BaIrRhO6 in P312, trigonal, at 2 GPa by hybrid DFT (HSE06) (remark: doubtful) -> calculated E_gap 0.31 eV
Ti2W3Ni in C2, at 2 GPa by DFT (r2SCAN) -> calculated E_gap 0.00 eV